Computed values

HSE06 gives Ba₂PbZr₃O₉ [C2, #5] an average distance d_avg from Pb to the 5 nearest atoms of 2.595 angstrom and an average distance d_avg from Ba to the 5 nearest atoms of 2.886 angstrom.
r2SCAN gives Mg4HgPbSe4Te2 [Cm] an average distance d_avg from Pb to the 5 nearest atoms of 3.219 angstrom and an average distance d_avg from Hg to the 5 nearest atoms of 3.094 angstrom.